Within r2SCAN+D3(BJ), a sheet of ZrPt2S2Se4 (space group Cm) (4 layers) (remark: doubtful) is found to have an ionization energy of 5.82 eV.